Task: estimate the HISS result for an In dangling bond (backed by two P and one O) with added OH near the interface of Al2O3 on In-terminated InP(001) (interface 1 (cation-terminated upper (001) face of InP under Al₂O₃), 0.4 Å into InP) (remark: one site in one model; shallow levels aren't counted; a lower structure may be missing; the passivant also bonds to other atoms).
Answer: stable charge across the gap of InP 0.00 e